Task: estimate the LDA on r²SCAN+rVV10 geometries result for an unsupported (110) nanosheet comprising 4 cationic layers of orthorhombic Pbcn-HfO2 (indexed on a 4.9 × 5.7 × 5.2 Å cell, with 3 H2O taken up on each face per 39 Å² cell) (remark: not checked against measurements).
Answer: formation energy relative to monoclinic P21/c bulk and gas-phase H2O at 0 K 5.2 meV per cation and parent bulk phase energy with the monoclinic (P21/c) bulk set to zero 184.9 meV per cation